Calculated properties

Within MACE-MPA-0 (machine-learned potential), Sn_Pb (site 2 of 7) in Pb7S3Se3Te (Cm, No. 8) (1 in 21) is found to have a substitutional energy of 0.30 eV.
Within LDA, Br_Se in Cs2NbSeCl5 (I4mm, No. 107) (1 in 4) (remark: doubtful: it includes the strain energy of another functional's geometry) is found to have a substitutional energy of -1.03 eV.
Bi_Si in beta-zirconium monosilicide (Cmcm, No. 63) (1 in 12) was studied in LDA (remark: doubtful: it includes the strain energy of another functional's geometry), where its substitutional energy equals 2.93 eV.
Within HSE06, Sr_In in IGZO (R3m, No. 160) (1 in 4) (remark: doubtful: it includes the strain energy of another functional's geometry) is found to have a substitutional energy of 0.79 eV.